Simulation summary

beta-Sn2P2O7 (space group #2) by HSE06 hybrid DFT => calculated least direct gap 4.50 eV
SrCaIBr3 (space group #14) by HSE06 hybrid DFT => calculated least direct gap 5.08 eV, calculated band gap with spin-orbit coupling 4.88 eV
SiICl (space group C2/m) by HSE06 hybrid DFT => calculated least direct gap 2.15 eV
NaIn(CO3)2 (space group #15) by HSE06 hybrid DFT => calculated least direct gap 5.94 eV, density 3.65 g/cm³, energy above competing phases 22 meV/atom
Li2Be2SiTe5 (space group #5) by HSE06 hybrid DFT => calculated least direct gap 2.72 eV
Ag2GeBr6 (space group C2/m) by HSE06 hybrid DFT => calculated least direct gap 1.64 eV
ZrBr4 (space group #14) by HSE06 hybrid DFT => calculated least direct gap 2.54 eV
CsGeI2Br (space group #6) by HSE06 hybrid DFT => calculated least direct gap 1.04 eV, calculated band gap with spin-orbit coupling 0.94 eV
CsZn2Cl5 (space group #157) by r²SCAN+rVV10 => calculated least direct gap 4.48 eV
Na3TaTe4 (space group #217) by HSE06 hybrid DFT => calculated least direct gap 1.41 eV
KLiO (space group #129) by HSE06 hybrid DFT => calculated least direct gap 5.10 eV
Cd2SeS (space group #26) by HSE06 hybrid DFT => calculated least direct gap 1.79 eV, density 5.12 g/cm³, energy above competing phases 4 meV/atom
Mg2PBr (space group Pna21) by r²SCAN+rVV10 => calculated least direct gap 2.66 eV
Ca4SbCl5 (space group #12) by HSE06 hybrid DFT => calculated least direct gap 1.89 eV
NaBeP (space group P63/mmc) by HSE06 hybrid DFT => calculated least direct gap 2.47 eV, density 2.04 g/cm³, energy above competing phases -103 meV/atom
SnWO4 (space group #9) by HSE06 hybrid DFT => calculated least direct gap 3.33 eV; vs measured: SnWO4 (β, P213): optical gap = 2.91 eV (powder, microcubes)